Calculated properties

Within optB88-vdW, Ga3InSe4 [Cm] (+1.6% biaxial strain in the (100) plane, other dimensions held) is found to have an electron band mass of 0.08 mₑ.
Within LDA (VWN), LaLuO3 [P3m1] is found to have an electron band mass of 1.12 mₑ.
GeSiO4 [Pmn21] was studied in PBE+D3, where its electron band mass equals 0.36 mₑ.
GeN4Si2 [Pm] (+0.75% biaxial strain in the (100) plane) was studied in DFT (PBEsol), where its electron band mass equals 0.39 mₑ.